Computed values

## O-doped layered hexagonal Al0.75Sc0.25N, held flat, with O on 6.25% of anion sites and 2.08% of cation sites vacant for compensation, stress-free, Al35Sc12N45O3 SQS supercell, one configuration
r2SCAN+rVV10 results
effective coordination number (ECN) of O: 3.4
d_mean(O), bond length: 1.950 angstrom

## polar orthorhombic Hf0.5Zr0.5O2 (space group 29) with cation-site Sr at 6.25% and compensating O vacancies on 3.12% of the O sublattice, (001) film, -2% biaxial strain, one Hf15Zr15Sr2O62 SQS
r2SCAN+rVV10 results
effective coordination number (ECN) of O: 3.3
d_mean(O), bond length: 2.119 angstrom

## ZrO2 + 6.25 at.% Y + 6.25 at.% Ta (cation basis), orthorhombic Pbca, antipolar, stress-free, Zr28Y2Ta2O64 SQS supercell, one configuration
r2SCAN+rVV10 results
effective coordination number (ECN) of O: 3.4
d_mean(O), bond length: 2.144 angstrom

## tetragonal (P42/nmc) Hf0.5Zr0.5O2 with Be on 3.12% of the cation sites and compensating vacancies on 1.56% of the O sites, clamped to the polar phase's (001) plane at 0% biaxial strain, in its own lowest orientation, one quasi-random Zr16Hf15BeO63 cell
r2SCAN+rVV10 results
remark: the tetragonal cell is distorted, and is tetragonal only on average
effective coordination number (ECN) of O: 3.1
d_mean(O), bond length: 2.107 angstrom

## Hf0.5Zr0.5O2 in the antipolar Pbca phase with Mo substituting on 12.5% of cation sites and cation vacancies on 6.25% of cation sites compensating the charge, stress-free, Zr14Hf12Mo4O64 SQS supercell, one configuration
r2SCAN+rVV10 results
effective coordination number (ECN) of O: 3.0
d_mean(O), bond length: 2.088 angstrom

## Hf0.5Zr0.5O2, tetragonal, S.G. P42/nmc, 18.8% of cation sites occupied by Ce, stress-free, Hf13Zr13Ce6O64 SQS supercell, one configuration
r2SCAN+rVV10 results
remark: the tetragonal cell is distorted, and is tetragonal only on average
effective coordination number (ECN) of O: 3.4
d_mean(O), bond length: 2.170 angstrom

## non-polar orthorhombic (Pbcn) Hf0.5Zr0.5O2 with C on 6.25% of the cation sites, stress-free, one quasi-random Hf15Zr15C2O64 cell
r2SCAN+rVV10 results
effective coordination number (ECN) of O: 2.6
d_mean(O), bond length: 1.999 angstrom

## Mg,Ta-codoped polar orthorhombic ZrO2 (Pca2₁) with 3.12% Mg and 6.25% Ta on the cation sites, stress-free, Zr29Ta2MgO64 SQS supercell, one configuration
r2SCAN+rVV10 results
effective coordination number (ECN) of O: 3.4
d_mean(O), bond length: 2.135 angstrom

## polar orthorhombic (Pca21) ZrO2 with La on 6.25% of the cation sites, Si on 3.12% of the cation sites and compensating vacancies on 1.56% of the O sites, stress-free, one quasi-random Zr29La2SiO63 cell
r2SCAN+rVV10 results
effective coordination number (ECN) of O: 3.1
d_mean(O), bond length: 2.113 angstrom

## ZrO2, tetragonal, S.G. P42/nmc, cation sites 3.12% Gd and 3.12% Nb, stress-free, Zr30GdNbO64 SQS supercell, one configuration
r2SCAN+rVV10 results
effective coordination number (ECN) of O: 3.3
d_mean(O), bond length: 2.149 angstrom

## polar orthorhombic Hf0.5Zr0.5O2 (space group 29) with cation-site La at 6.25% and compensating O vacancies on 1.56% of the O sublattice, Hf15Zr15La2O63 SQS supercell, one configuration, matched to the polar phase's (001) plane at -3% biaxial strain, own lowest-energy orientation
r2SCAN+rVV10 results
effective coordination number (ECN) of O: 3.3
d_mean(O), bond length: 2.132 angstrom

## polar orthorhombic (Pca21) Hf0.5Zr0.5O2 with Ti on 6.25% of the cation sites, (111) film at 0% biaxial strain, one quasi-random Hf15Zr15Ti2O64 cell
r2SCAN+rVV10 results
effective coordination number (ECN) of O: 3.4
d_mean(O), bond length: 2.125 angstrom

## polar orthorhombic Hf0.5Zr0.5O2 (space group 29) with cation-site Sr at 3.12% and compensating O vacancies on 1.56% of the O sublattice, (111) film, +3% biaxial strain, one Zr16Hf15SrO63 SQS
r2SCAN+rVV10 results
effective coordination number (ECN) of O: 3.2
d_mean(O), bond length: 2.147 angstrom

## Nb-doped m-Hf0.5Zr0.5O2 (space group P21/c), 12.5% Nb and 3.12% charge-compensating vacancies on the cation sites, stress-free, Zr14Hf13Nb4O64 SQS supercell, one configuration
r2SCAN+rVV10 results
effective coordination number (ECN) of O: 3.3
d_mean(O), bond length: 2.113 angstrom

## polar orthorhombic (Pca21) Hf0.5Zr0.5O2 with Si on 6.25% of the cation sites, (111) film at 0% biaxial strain, one quasi-random Hf15Zr15Si2O64 cell
r2SCAN+rVV10 results
effective coordination number (ECN) of O: 3.1
d_mean(O), bond length: 2.078 angstrom

## HfO2 in the polar orthorhombic Pca2_1 structure with Y replacing 12.5% and Si replacing 6.25% of the cations, charge-balanced by vacancies on 3.12% of the O sites, stress-free, Hf26Y4Si2O62 SQS supercell, one configuration
r2SCAN+rVV10 results
remark: the polar phase is strongly distorted
effective coordination number (ECN) of O: 3.0
d_mean(O), bond length: 2.065 angstrom

## Cd-doped monoclinic Hf0.5Zr0.5O2 (P21/c) with Cd on 3.12% of cation sites and charge-compensating vacancies on 1.56% of O sites, stress-free, Zr16Hf15CdO63 SQS supercell, one configuration
r2SCAN+rVV10 results
effective coordination number (ECN) of O: 3.4
d_mean(O), bond length: 2.134 angstrom

## Hf0.5Zr0.5O2, tetragonal, S.G. P42/nmc, 12.5% of cation sites occupied by Ti, Hf14Zr14Ti4O64 SQS supercell, one configuration, matched to the polar phase's (001) plane at 0% biaxial strain, own lowest-energy orientation
r2SCAN+rVV10 results
remark: the tetragonal cell is distorted, and is tetragonal only on average
effective coordination number (ECN) of O: 3.1
d_mean(O), bond length: 2.092 angstrom

## HfO2, tetragonal, S.G. P42/nmc, cation sites 6.25% Al and 6.25% V, stress-free, Hf28Al2V2O64 SQS supercell, one configuration
r2SCAN+rVV10 results
remark: the tetragonal cell is distorted, and is tetragonal only on average
effective coordination number (ECN) of O: 2.9
d_mean(O), bond length: 2.058 angstrom

## monoclinic HfO2, space group P21/c, with Ca on 3.12% and Nb on 6.25% of cation sites, stress-free, Hf29Nb2CaO64 SQS supercell, one configuration
r2SCAN+rVV10 results
effective coordination number (ECN) of O: 3.4
d_mean(O), bond length: 2.122 angstrom

## Sc-doped monoclinic Hf0.5Zr0.5O2 (P21/c) with Sc on 6.25% of cation sites and charge-compensating vacancies on 1.56% of O sites, Hf15Zr15Sc2O63 SQS supercell, one configuration, matched to the polar phase's (001) plane at -3% biaxial strain, own lowest-energy orientation
r2SCAN+rVV10 results
effective coordination number (ECN) of O: 3.4
d_mean(O), bond length: 2.103 angstrom

## Sc-doped t-Hf0.5Zr0.5O2 (P42/nmc) with 6.25% cation substitution, 1.56% charge-compensating and 1.56% uncompensated O vacancies per O site, stress-free, Hf15Zr15Sc2O62 SQS supercell, one configuration
r2SCAN+rVV10 results
effective coordination number (ECN) of O: 3.4
d_mean(O), bond length: 2.144 angstrom

## monoclinic (P21/c) ZrO2 with Ga on 6.25% of the cation sites, Sc on 6.25% of the cation sites and compensating vacancies on 3.12% of the O sites, stress-free, one quasi-random Zr28Ga2Sc2O62 cell
r2SCAN+rVV10 results
effective coordination number (ECN) of O: 3.4
d_mean(O), bond length: 2.123 angstrom

## Er-doped monoclinic Hf0.5Zr0.5O2 (P21/c) with Er on 12.5% of cation sites and charge-compensating vacancies on 3.12% of O sites, stress-free, Hf14Zr14Er4O62 SQS supercell, one configuration
r2SCAN+rVV10 results
effective coordination number (ECN) of O: 3.4
d_mean(O), bond length: 2.140 angstrom